Computed values

RuNi5 (Amm2) by DFT-PBEsol -> E_form 0.1 eV atom⁻¹
ordered Ba2Si0.5Ge0.5O4 (Pm) by DFT-PBEsol -> E_form -2.8 eV atom⁻¹
In3Al2N4As (R3m) by hybrid DFT (HSE06) (remark: doubtful: it includes the strain energy of another functional's geometry) -> E_form -0.3 eV atom⁻¹
WSSe (Pnnm) by r2SCAN+D3(BJ) -> E_form -0.8 eV atom⁻¹